DFT results

the Sc-Pd-Al compound Sc4PdAl (F-43m) was studied in r2SCAN, where its average Bader charge of Sc equals 1.19 e, its average Bader charge of Pd equals -2.69 e and its average Bader charge of Al equals -1.81 e.